Calculated properties

| formula | space group | system | functional | remark | result |
|---|---|---|---|---|---|
| B2 rubidium chloride | - | +0.5% biaxial strain in the (110) plane | GLLB-SC | doubtful | directionally averaged hole effective mass (harmonic mean) 1.752 m_0 |
| NaNiFeAs₂ | I4̄m2 | - | PBE | - | density of electronic states g(E) within roughly 0.2 eV on either side of the Fermi level 0.497 states/eV per atom |